Simulation summary

According to GGA-PBEsol, the (110) surface of Sc4WRu5 in P4/mmm (8.9 Å film) has a work function Φ of 4.2 eV.

According to HSE, a (001) slab of ZrTaW₂C₄ in P2₁/m (t_film = 9.0 Å) has a work function Φ of 3.2 eV.

At the GGA-PBEsol level, a (110) slab of Ta₈Ru in I4/mmm (t_film = 6.9 Å) shows a work function Φ of 4.9 eV.

According to r²SCAN+SOC, a (010) slab of TaW₂Mo in Imm2 (t_film = 6.7 Å) has a work function Φ of 4.8 eV.

According to HSE, a (001) slab of pyrite lithium superoxide (t_film = 12.0 Å) has a work function Φ of 6.1 eV.

At the GGA-PBEsol level, a (10-10) slab of BaIrRh₂In₄ in R-3m (t_film = 3.9 Å) shows a work function Φ of 3.8 eV.

According to HSE, a film, in (001) orientation, of InSn₂ (approximately 7 Å thick, with Si on the outermost Sn sites) (remark: doubtful) has a work function Φ of 4.8 eV.

According to r²SCAN+SOC, a (110) slab of TaRh₂Ga in P4/mmm (t_film = 6.1 Å) has a work function Φ of 4.5 eV.

According to DFT-LDA, a (110) slab of HfNb₂Mo in P4/mmm (t_film = 4.6 Å) has a work function Φ of 4.5 eV.

According to GGA-PBEsol, a (11-20) slab of IrPd₂Sn₄ in R-3m (t_film = 10.5 Å) has a work function Φ of 4.6 eV.

At the r²SCAN level, a (10-10) slab of BaLaTe₂ in R-3m (t_film = 6.7 Å) shows a work function Φ of 3.0 eV.

At the HSE12s level, the (10-10) surface of La6In2Al in P-62m (21.9 Å film) shows a work function Φ of 2.7 eV.

At the r²SCAN+rVV10 level, the (101) surface of Ti2TaCo3 in P4/mmm (11.0 Å film) shows a work function Φ of 4.1 eV.

At the GGA-PBEsol level, a (11-20) slab of RuCo₂Ni₂Al₅ in Cm (t_film = 6.1 Å) shows a work function Φ of 4.9 eV.

At the HSE12 level, a (110) film of Zr5In3 (about 8 Å thick ({101} on the underlying tetragonal axes), with Al for the outermost In) shows a work function Φ of 4.1 eV.

According to HSE03, a (111) slab of ZrCd₃ in Pm-3m (t_film = 15.0 Å) has a work function Φ of 3.8 eV.

According to EV93, a film, in (0001) orientation, of calcium metal (approximately 13 Å thick, with Cd on the outermost Ca sites) has a work function Φ of 2.9 eV.

At the GGA-PBEsol level, a (100) slab of Sc₅GeTe₅ in C2/m (t_film = 18.1 Å) shows a work function Φ of 4.0 eV.

According to HSE, the (0001) surface of TiW3 in R-3m (3.7 Å film) has a work function Φ of 3.7 eV.

According to optPBE-vdW, a (001) slab of neptunium monoarsenide in Fm-3m (t_film = 14.3 Å) (remark: doubtful: the cell isn't fully relaxed) has a work function Φ of 3.9 eV.

According to GGA-PBEsol, a (10-10) slab of TiCu₃ in P6₃/mmc (t_film = 9.2 Å) has a work function Φ of 4.1 eV.

According to rev-vdW-DF2, a 2D sheet of Sr₂FeO₃Br in P4/nmm (number of layers: 2) has a work function Φ of 5.1 eV.

At the SG4 level, the (100) surface of Ag4ZnIn2 in C2/m (11.9 Å film) shows a work function Φ of 3.9 eV.

At the optB88-vdW level, a (11-20) slab of HgAs₂ in P-3m1 (t_film = 5.5 Å) shows a work function Φ of 4.3 eV.

According to r²SCAN, a (110) slab of Hf₄MnFe₃ in P4/mmm (t_film = 6.6 Å) (remark: doubtful) has a work function Φ of 4.5 eV.

At the HSE level, the (11-20) surface of ZrCrAlC in P-6m2 (6.1 Å film) (remark: doubtful) shows a work function Φ of 3.2 eV.

According to r²SCAN, a (001) slab of CuTiGe in I4/mmm (t_film = 13.0 Å) has a work function Φ of 3.6 eV.

At the HSE level, a (110) slab of Pt₃Ni₅ in P4/mmm (t_film = 7.5 Å) (remark: doubtful) shows a work function Φ of 4.8 eV.

According to r²SCAN+rVV10, a (110) slab of Sc₂FePt in P4/mmm (t_film = 6.7 Å) has a work function Φ of 4.0 eV.

According to HSE, the (001) surface of Mg3ZnAl in C2/m (8.3 Å film) has a work function Φ of 3.9 eV.

At the GGA-PBEsol level, a (110) slab of Y₅RuIr₄ in P4/mmm (t_film = 4.8 Å) shows a work function Φ of 3.3 eV.

According to HSE, a (100) slab of TiFe₂Al₅ in I4/mmm (t_film = 7.8 Å) has a work function Φ of 4.4 eV.